Simulation summary

AlB₂N₃ (space group No. 186), biaxially strained by +1% in the (0001) plane, cell otherwise fixed; GW (G0W0@PBEsol); calculated Eg^dir 6.798 eV
Bi₃GeS₇Sb (space group No. 156), biaxially strained by -3% in the (0001) plane, cell otherwise fixed; HSE06@PBE; calculated Eg^dir 0.803 eV
AlIn3As4 (space group Cm); HSE06@PBE; calculated Eg^dir 0.770 eV
β-Ga2O3 (space group C2/m), +2.25% shear strain between [001] and [010]; GGA-PBE; calculated Eg^dir 2.218 eV; vs measured: unstrained Ga2O3 (β, C2/m): smallest direct gap = 4.9 eV (ARPES)